Calculated properties

ferroelectric o-phase (Pca21) ZrO₂ (001) layer between two grounded Mo (110) contacts, 8 cation planes thick, bcc Mo strained to fit the film, abrupt single-domain model, polarization counted from cubic fluorite, with 1 O added for each outermost cation at its top interface, polarized toward the top interface | r2SCAN+rVV10 (remark: the same calculation in HSE06 missed its lab check) | n-type SBH (polarization away from the interface): 1.39 eV | EC − EF at the interface that the polarisation points towards: 1.41 eV | p-type SBH (polarization away from the interface): 3.02 eV | Schottky barrier for holes ΦBp (P toward the contact): 2.99 eV
amorphous In-Ga-Zn oxide (In:Ga:Zn = 2:1:2), In atom (bonded to 5 O; 3.95 Å from the defect) at an O vacancy holding two H (charge 0; as two H on metals; the missing O was bonded to 1 In, 1 Ga and 1 Zn; nearest metals Ga at 1.7 Å, Zn at 2.1 Å, In at 2.2 Å, Zn at 3.4 Å and Ga at 3.5 Å) | r²SCAN (remark: such values missed their lab check, which had only other elements; a learned potential made the glass) | C_Q(¹¹⁵In): 303 MHz | asymmetry parameter of the nuclear quadrupole interaction: 0.49
hexagonal TaN (tantalum nitride) in P-62m, Moᵢ diffusion | HSE06 on r2SCAN geometries (remark: not checked against measurements; a lower path may be missing; a hybrid on so coarse a k-mesh is unreliable in a metal) | migration energy in the (001) plane: 2.21 eV
amorphous In-Ga mixed oxide with a molar In-to-Ga ratio of 1:1, O atom (bonded to 2 In and 1 Ga; 3.06 Å from the defect) at interstitial H (charge +1; as a hydroxyl; nearest metals In at 2.5 Å, Ga at 2.7 Å, In at 2.7 Å, In at 2.8 Å and Ga at 2.9 Å) | LAK on r2SCAN geometries (remark: such values missed their lab check; a learned potential made the glass) | electric quadrupole coupling constant C_Q of the O-17 nucleus: 4.48 MHz
HfSiO4 in I41/amd, F on O's site next to a vacancy of Hf, charge -1, C1 symmetry, local vibrational mode: the highest of 3 found about its light atoms, mainly a stretch of Si-F, in a phonon gap | r²SCAN (remark: its lab check passed, but had no case like this) | isotopic shift Δν in the harmonic approximation (³⁰Si relative to ²⁸Si at a site 1.61 Å from the F of the defect): -9.9 cm-1
cubic yttrium oxide in Ia-3, Ti replacing Y, Y sublattice position coordinated by 6 O atoms, mean separation 2.28 Å, total spin magnetization 1 μB (charge state 0), 2 μB (charge state -1) | DD-r2SCAN + one-dimensional multiphonon theory with HSE06 coupling (remark: other routes probably dominate; such values missed their lab check badly, and real capture can be far faster) | electron capture cross section by direct multiphonon emission at 300 K for the defect in charge state 0: 5.5e-18 cm²
the gas-phase ligand exchange SiH2I2 + BCl3 → SiHClI2 + BHCl2 | PBE0-D3(BJ)//ωB97X-D3(BJ) (remark: not checked against measurements) | enthalpy of the singlet transition state relative to the separated reactants at 298 K: 74.8 kJ mol⁻¹
amorphous In-Ga mixed oxide with a molar In-to-Ga ratio of 2:1, In atom (bonded to 6 O at 2.06 to 2.30 Å) (the lower in coupling of 2 such), melt-quench model no. 7, without defects | r2SCAN with semicore states (remark: such values missed their lab check, which had only other elements; a learned potential made the glass) | C_Q(¹¹⁵In): -244 MHz
α-cristobalite SiO2(101) with 4.9 single silanols per nm², reaction O-BH2* + NH3 → O-BH(NH2)* + H2 (co-reactant's ligand exchange; following O-H* + BH3 → O-BH2* + H2; the grafted B is bonded to one O of the surface), 1.63 nm² cell | rev-vdW-DF2//r2SCAN+rVV10 (remark: r2SCAN+rVV10 missed its lab check on barriers) | E(TS) − E(adsorbed reactants): 0.98 eV | barrier height measured from the separated reactants: -0.30 eV | E(TS) − E(adsorbed products): 1.10 eV
a-In–Ga–Zn–O with cation ratio In:Ga:Zn = 2:3:1, mean spectrum of 8 random O atoms, defect-free quenched configuration #7, spectral broadening 1 eV, measured ZnO peak used as the energy calibration standard | r2SCAN with half a core hole (remark: not checked against measurements; a learned potential made the glass) | σ_peak (O K-edge absorption, 1st of 2 peaks): 0.93 Mb | O K-edge absorption cross section at the 2nd of 2 peaks: 1.08 Mb
a shorted capacitor of tetragonal (P4mm) PbTiO3 (001) on SrO-ended SrRuO3(001) and under Ag(001), 17 cation planes thick, ending in TiO2, cubic perovskite SrRuO3 and fcc Ag strained to fit the film, abrupt single-domain model, polarized away from the top interface | r2SCAN+rVV10 (remark: not checked against measurements) | mean out-of-plane polar cation–anion off-centring in the bulk material: 0.41 Å
free-standing (011) slab of polar orthorhombic (Pca21) ZrO₂ with 8 cation layers, polar axis: c, adsorbed NH₃: 1 per face, cell area: 38 Å² | PBEsol on r2SCAN+rVV10 geometries (remark: not checked against measurements; includes the effect of the field from its faces' net charge; the bare film is only metastable; it may have no barrier to the lower form; only metastable) | total-energy change on adsorption per NH₃ added to the pristine slab (negative if stabilizing): -1.100 eV